Calculated properties

[PBEsol] Sb2 Sn3 (space group Pn-3m), constrained to the Sn3As2 lattice: theoretical energy band gap = 0.00 eV [measured: unstrained Sb2 Sn3 (phase not stated): band gap 0 eV (a metal, no gap)]
[LDA] I1 Sb1 Zn2 (space group P3m1) (remark: without LO-TO splitting): top zone-centre optical mode = 225 cm-1
[PET-OMat-S (machine-learned potential)] Al1 B4 Sc1 (space group Pmmm): G_H = 141.1 GPa, isotropic Young's modulus in the Voigt–Reuss–Hill (VRH) scheme = 336.3 GPa
[PBE] Al3 As5 In2 (space group C2), biaxially strained by -1% in the (001) plane: hole effective mass (harmonic mean over directions) = 0.149 m_e, strain energy per atom = 1.763 meV atom⁻¹, mean in-plane normal stress in the tension-positive convention = -1.108 GPa
[SevenNet-l3i5 (machine-learned potential)] Ag1 O3 W1 (space group Pm-3m): volume per atom = 12.9 Å³ per atom
[PET-OMat-S (machine-learned potential)] Ag1 Au2 Ni1 (space group F-43m), constrained to the Cu2NiAg lattice: lowest optical-branch frequency at the BZ center (negative for an imaginary mode) = 190.6 cm-1
[PET-OMat-S (machine-learned potential)] As3 B2 Ga1 (space group Imm2), biaxially strained by +0.5% in the (001) plane (remark: without LO-TO splitting): top zone-centre optical mode = 616 cm-1
[PBEsol] Al2 Ga1 In1 Se6 (space group P-3m1): mass per unit volume = 5.035 g/cm³, average nearest-neighbor distance ⟨d_NN⟩ = 2.524 angstrom, unit-cell parameter a = 3.844 angstrom, c = 18.35 angstrom, Se-site bond distance averaged over the first neighbor shell = 2.537 angstrom
[PBEsol] hexagonal gallium nitride, constrained to the AlN lattice: orientationally averaged electronic relative permittivity ε_r,∞ = 5.522, zero-frequency electronic refractive index (directional average) = 2.350, optical anisotropy Δn (n_e − n_o) = 0.021 [measured: unstrained GaN (wurtzite, P63mc): electronic permittivity 5.35 (high-frequency), refractive index 2.5]
[PBEsol] Al1 Co1 Ru1 (space group Cmcm), +3% (001) biaxial strain, out-of-plane dimension fixed: average nearest-neighbor distance ⟨d_NN⟩ = 2.462 angstrom, min. Ru–1NN distance = 2.482 angstrom, distance from ruthenium to the furthest atom in its first coordination sphere = 3.023 angstrom
[PBEsol] O6 Te1 W1 (space group P4cc), pressure: 2.5 GPa: unit-cell parameter a = 5.213 angstrom, c = 7.622 angstrom, mass per unit volume = 6.534 g/cm³, average nearest-neighbor distance ⟨d_NN⟩ = 1.870 angstrom, average nearest-neighbor distance at the 5-coordinate Te site = 1.899 angstrom
[r²SCAN] YAlO3 (space group I4/mcm) (remark: doubtful): hole effective mass (harmonic mean over directions) = 1.919 m_e